At the r2SCAN+rVV10//rev-vdW-DF2 level, CH3OH* → CH3O* + H* on Mo(321) precovered with 9.0 CO/nm² (slab area 1.11 × 10⁻¹⁴ cm² per cell) (remark: the same calculation in rev-vdW-DF2 missed its lab check on clean surfaces' barriers; the layer has a lower arrangement that the search missed; the layer rearranges into a higher form than its reference, and a lower one may exist; the search may have missed a lower arrangement of the layer) shows a transition-state energy relative to the adsorbed reactant of 0.79 eV and a change in transition-state energy from the clean surface, with both energies relative to the gas of 0.45 eV.
At the r2SCAN+rVV10//rev-vdW-DF2 level, dissociation of adsorbed H2 into 2 adsorbed H on Ru(0001) precovered with 2.5 MeCp per nm² (slab area 1.59 × 10⁻¹⁴ cm² per cell) (remark: the same calculation in rev-vdW-DF2 missed its lab check on clean surfaces' barriers; an adsorbed state may be short-lived) shows a transition-state energy relative to the adsorbed reactant of 0.00 eV.